{"formula": "hafnium yttrium oxynitride glass (Hf0.5Y0.5O0.968N0.521)", "xc": "r²SCAN", "remark": "a learned potential made the glass", "static relative permittivity ε_r": 22.0}
{"formula": "Y0.64Nb0.36O1.86 glass", "xc": "r2SCAN with HSE06's shift", "remark": "a learned potential made the glass", "calculated Tauc gap [eV]": 4.62, "n at 633 nm": 2.083}
{"formula": "Ge0.45Se0.28S0.19Ga0.08 glass", "xc": "r2SCAN with HSE06's shift", "remark": "a learned potential made the glass", "n at 1550 nm": 3.555}
{"formula": "Nb0.4Ta0.3Ti0.23Si0.07O2.35 glass", "xc": "r²SCAN", "remark": "a learned potential made the glass", "static relative permittivity ε_r": 21.3}
{"formula": "Te0.39Ge0.26Se0.18As0.17 glass", "xc": "r2SCAN with HSE06's shift", "remark": "a learned potential made the glass", "n at 1550 nm": 3.893}
{"formula": "silicon aluminum zirconium boron oxynitride glass (Si0.57Al0.24Zr0.1B0.09O1.427N0.272)", "xc": "r²SCAN", "remark": "a learned potential made the glass", "static relative permittivity ε_r": 6.28}
{"formula": "Ge0.5Te0.39Si0.11 glass", "xc": "r2SCAN+rVV10", "remark": "a learned potential made the glass", "density [g/cm3]": 5.131, "Young's modulus E [GPa]": 39.1, "mean coordination number (MCN)": 3.23, "mean bond distance [Å]": 2.576, "formation energy per atom [eV atom⁻¹]": 0.0992}
{"formula": "Se0.54Si0.46 glass", "xc": "r²SCAN", "remark": "a learned potential made the glass", "static relative permittivity ε_r": 7.50}
{"formula": "amorphous Hf50Zr36Ti9Al5 oxide", "xc": "r²SCAN", "remark": "a learned potential made the glass", "static relative permittivity ε_r": 21.1}
{"formula": "Sn0.69Ga0.15Si0.11Ge0.05O1.93 glass", "xc": "r2SCAN+rVV10", "remark": "a learned potential made the glass", "density [g/cm3]": 5.880, "Young's modulus E [GPa]": 121, "avg. CN of cations": 5.45, "mean bond distance [Å]": 2.000, "formation energy per atom [eV atom⁻¹]": -1.88}
{"formula": "Nb0.61Si0.29Te0.1O2.3 glass", "xc": "r2SCAN with HSE06's shift", "remark": "a learned potential made the glass", "calculated Tauc gap [eV]": 4.23, "n at 633 nm": 1.935}
{"formula": "silicon oxynitride glass (SiO0.959N0.694)", "xc": "r2SCAN with HSE06's shift", "remark": "a learned potential made the glass", "calculated Tauc gap [eV]": 5.30, "n at 633 nm": 1.678}
{"formula": "In0.56Ge0.25W0.19O1.91 glass", "xc": "r2SCAN+rVV10", "remark": "a learned potential made the glass", "density [g/cm3]": 6.269, "Young's modulus E [GPa]": 85.8, "avg. CN of cations": 5.24, "mean bond distance [Å]": 2.009, "formation energy per atom [eV atom⁻¹]": -1.90}
{"formula": "non-crystalline Co0.63Fe0.24B0.07Ta0.06", "xc": "r²SCAN", "remark": "a learned potential made the glass", "density [g/cm3]": 9.200, "mean coordination number (MCN)": 12.6, "mean bond distance [Å]": 2.521, "formation energy per atom [eV atom⁻¹]": 0.0588}
{"formula": "silicon magnesium boron oxynitride glass (Si0.68Mg0.26B0.06O0.768N0.628)", "xc": "r2SCAN+rVV10", "remark": "a learned potential made the glass", "mean bond distance [Å]": 1.787, "formation energy per atom [eV atom⁻¹]": -2.04}
{"formula": "W0.4Pb0.22Te0.38O2.18 glass", "xc": "r²SCAN", "remark": "a learned potential made the glass", "static relative permittivity ε_r": 18.1}
{"formula": "Ge0.44Te0.23Si0.21Se0.12 glass", "xc": "r²SCAN", "remark": "a learned potential made the glass", "static relative permittivity ε_r": 18.2}
{"formula": "non-crystalline Co0.72B0.2Y0.08", "xc": "r²SCAN", "remark": "a learned potential made the glass", "density [g/cm3]": 7.659, "mean coordination number (MCN)": 11.8, "mean bond distance [Å]": 2.483, "formation energy per atom [eV atom⁻¹]": -0.0120}
{"formula": "Hf0.64Si0.36Ox glass", "xc": "r2SCAN with HSE06's shift", "remark": "a learned potential made the glass", "calculated Tauc gap [eV]": 5.71, "n at 633 nm": 1.872}
{"formula": "Sn0.54Ga0.22In0.15Zn0.09O1.72 glass", "xc": "r2SCAN+rVV10", "remark": "a learned potential made the glass", "density [g/cm3]": 6.398, "Young's modulus E [GPa]": 125, "avg. CN of cations": 5.50, "mean bond distance [Å]": 2.046, "formation energy per atom [eV atom⁻¹]": -1.80}
{"formula": "amorphous Ge24In19Te51S6", "xc": "r2SCAN+rVV10", "remark": "a learned potential made the glass", "density [g/cm3]": 5.499, "Young's modulus E [GPa]": 27.2, "mean coordination number (MCN)": 3.14, "mean bond distance [Å]": 2.768, "formation energy per atom [eV atom⁻¹]": -0.147}
{"formula": "Hf0.54Al0.28La0.18O1.77 glass", "xc": "r2SCAN+rVV10", "remark": "a learned potential made the glass", "density [g/cm3]": 7.286, "Young's modulus E [GPa]": 130, "avg. CN of cations": 5.91, "mean bond distance [Å]": 2.121, "formation energy per atom [eV atom⁻¹]": -3.61}
{"formula": "silicon aluminum oxynitride glass (Si0.65Al0.35O0.678N0.765)", "xc": "r²SCAN", "remark": "a learned potential made the glass", "static relative permittivity ε_r": 8.01}
{"formula": "Sn0.47Zn0.39In0.08Ge0.06O1.57 glass", "xc": "r²SCAN", "remark": "a learned potential made the glass", "static relative permittivity ε_r": 14.1}
{"formula": "Te0.58Se0.22Ga0.1Ge0.1 glass", "xc": "r2SCAN with HSE06's shift", "remark": "a learned potential made the glass; this method failed a lab check: Tauc gap, between like materials", "calculated Tauc gap [eV]": 0.855}
{"formula": "Zn0.29Sn0.28Zr0.22Al0.21O1.6 glass", "xc": "r2SCAN+rVV10", "remark": "a learned potential made the glass", "density [g/cm3]": 5.392, "Young's modulus E [GPa]": 122, "avg. CN of cations": 5.27, "mean bond distance [Å]": 2.017, "formation energy per atom [eV atom⁻¹]": -2.47}
{"formula": "Sn0.75Si0.25Ox glass", "xc": "r2SCAN+rVV10", "remark": "a learned potential made the glass", "density [g/cm3]": 5.452, "Young's modulus E [GPa]": 97.9, "avg. CN of cations": 5.32, "mean bond distance [Å]": 1.984, "formation energy per atom [eV atom⁻¹]": -1.98}
{"formula": "InSnZnOx glass (In:Sn:Zn = 45:32:23)", "xc": "r2SCAN+rVV10", "remark": "a learned potential made the glass", "density [g/cm3]": 6.518, "Young's modulus E [GPa]": 106, "avg. CN of cations": 5.35, "mean bond distance [Å]": 2.094, "formation energy per atom [eV atom⁻¹]": -1.73}
{"formula": "silicon magnesium oxynitride glass (Si0.74Mg0.26O1.02N0.48)", "xc": "r²SCAN", "remark": "a learned potential made the glass", "formation energy per atom [eV atom⁻¹]": -2.242}
{"formula": "Zr0.54Hf0.27Ti0.19Ox glass", "xc": "r2SCAN+rVV10", "remark": "a learned potential made the glass", "density [g/cm3]": 6.278, "Young's modulus E [GPa]": 142, "avg. CN of cations": 6.29, "mean bond distance [Å]": 2.093, "formation energy per atom [eV atom⁻¹]": -3.61}
{"formula": "Al0.6Si0.4O1.7 glass", "xc": "r²SCAN", "remark": "a learned potential made the glass", "formation energy per atom [eV atom⁻¹]": -3.014}
{"formula": "Ge0.32Te0.28Se0.22As0.18 glass", "xc": "r2SCAN with HSE06's shift", "remark": "a learned potential made the glass", "n at 1550 nm": 3.848}